Simulation summary

The (001) surface plane of ferberite (iron(II) tungstate) (9.8 Å thin film) was studied in r²SCAN, where its electron affinity equals 5.24 eV.
trigonal VMnCsCl6(11-20) in No. 149 (9.5 Å thin film) was studied in HSE06, where its electron affinity equals 4.97 eV.
Within HSE06, the neutral point defect V_S (site 2 of 4) in a sheet of PtHf3S8 (cell size N_atoms = 36) is found to have an electron affinity of 4.69 eV.
A sheet of monoclinic Zr2Hf3S4Se6 in No. 8 (1 layer thick) was studied in r2SCAN+D3(BJ), where its electron affinity equals 5.10 eV.
The (010) surface of MgCdO2 in Pmmn (4.5 Å film) was studied in MS0, where its electron affinity equals 3.33 eV.
Within LAK, monoclinic Mg2BN2Br(001) in No. 15 (12.2 Å thin film) is found to have an electron affinity of 2.40 eV.
A sheet of triclinic KC2N5H4O6 in No. 1 (2-layer stack) was studied in LDA (remark: doubtful), where its electron affinity equals 4.02 eV.
Within LDA, trigonal BeSrAsH(11-20) in No. 156 (5.9 Å thin film) is found to have an electron affinity of 3.31 eV.
Within PBEsol, the (010) surface plane of monoclinic indium orthoniobate (InNbO4) in No. 13 (11.6 Å thin film) is found to have an electron affinity of 3.84 eV.
The (001) surface of K2TeBr4I2 in C2/m (12.9 Å film) was studied in r²SCAN, where its electron affinity equals 3.97 eV.
A (001) film of RbAgS3 (about 10 Å thick (on the ordered crystal's own axes), with Te for the outermost S) was studied in LDA, where its electron affinity equals 3.65 eV.
Within PBEsol, monoclinic InAgMg2Se4(010) in No. 8 (6.4 Å thin film) is found to have an electron affinity of 4.28 eV.
orthorhombic Pb5Se4Te(100) in No. 71 (8.7 Å thin film) was studied in r²SCAN, where its electron affinity equals 3.53 eV.
Within PBEsol, the (010) surface of CdZn4Se4Te in Imm2 (6.2 Å film) is found to have an electron affinity of 3.86 eV.
Within HISS, a (100) film of Al2CaSe4 (slab thickness of about 7 Å, indexed in the ordered cell, Se atoms nearest the surface replaced with S) is found to have an electron affinity of 2.73 eV.
cubic NiFr2Cl6(110) in No. 225 (14.5 Å thin film) was studied in HISS+SOC, where its electron affinity equals 5.60 eV.